{"compound": "single Cu adatom on Cu(100) with a 3:1 Cu:Al mixed surface layer", "method": "RPBE", "remark": "not checked against measurements; the added element's arrangement is assumed", "Ea for hopping along the fast-diffusion direction [eV]": 0.544, "adatom–substrate atom exchange barrier [eV]": 0.818}